compound & symmetry & functional & remark & electronic density of states near the Fermi level (within about 0.2 eV) [states/eV per atom] \\
\hline
MoCo intermetallic & P4/mmm & r²SCAN & doubtful & 0.546 \\